According to TASK on r2SCAN geometries, AlAs (space group F-43m) doped with Cd to 1.4×10²¹ cm⁻³ (6.25% substitution of Al) (periodically doped with neutral impurities, r2SCAN cell parameters from before doping, excluding SOC) (remark: not checked against measurements) has a scattering potential of the dopant for valence band holes (product of cell volume and r.m.s. matrix element, wave vector change 0.78 Å⁻¹, 0.18 eV from the band edge) of 120 eV Å³.